Calculated properties

MgCd2ZnTeS3 in Cm, #8
functional: HSE
formation energy per atom: -0.87 eV/atom

Nb2CrRu in P4/mmm, #123
functional: r²SCAN
formation energy per atom: -0.16 eV/atom

Pd6Ge2Sb(10-10) slab in P-62m, #189, film thickness 6.2 Å
functional: HSE03
calculated band gap E_g: 0.00 eV

CaScSe2 in R-3m, (10-10) surface, 5.7 Å film
functional: r²SCAN+SOC
WF: 3.38 eV

MgHfTi2O7 in C2, #5, selenium replacing oxygen (site 1 of 4), site fraction 1/21
functional: GW (G0W0@r²SCAN)
calculated widest DOS gap near the Fermi level E_F: 4.812 eV
calculated HOMO-LUMO energy gap ΔE_HL: 4.812 eV

IrAu2Zn5 in C2/m, #12, neutral iridium antisite on the zinc site (next to 4 Ir and 8 Zn), 32-atom supercell
functional: r²SCAN
DOS within ~0.4 eV of E_F: 0.257 states/eV per atom

CsBaIrH6(110) slab in F-43m, #216, film thickness 5.8 Å
functional: rSCAN
remark: doubtful: it includes the strain energy of another functional's geometry
surface energy γ: 0.19 J/m2

BaRh2In in P63/mmc
functional: optB88-vdW
DOS within ~0.2 eV of E_F: 0.745 states/eV per atom